Simulation summary

Task: estimate the rev-vdW-DF2 result for ScGe2SbTe5 (P3m1).
Answer: CBM effective mass 0.25 mₑ

Q: What does GGA-PBEsol give for SnGeO4 (Pmn21) (-1% uniaxial strain along [100])?
A: The CBM effective mass is 0.20 mₑ.

Q: What does GGA-PBEsol give for Hf2 K1 O6 Sc1 (Amm2) (remark: doubtful)?
A: The CBM effective mass is 1.86 mₑ.

Task: estimate the r²SCAN result for La1 Lu1 Mg1 O4 (I4mm).
Answer: CBM effective mass 0.55 mₑ

Task: estimate the RPBE result for Ge2 Sc2 Te5 (P-3m1).
Answer: CBM effective mass 0.49 mₑ

Task: estimate the GGA-PBEsol result for delafossite CuInO2 (R-3m) (-1% biaxial strain in the (10-10) plane).
Answer: CBM effective mass 0.51 mₑ

Task: estimate the GGA-PBEsol result for Hf1 O6 Sr2 Zr1 (Fm-3m).
Answer: CBM effective mass 0.48 mₑ

Task: estimate the GGA-PBE result for As1 Ga2 In2 P3 (Pm) (cell parameters taken from In$_{2}$Al$_{2}$P$_{3}$As).
Answer: CBM effective mass 0.06 mₑ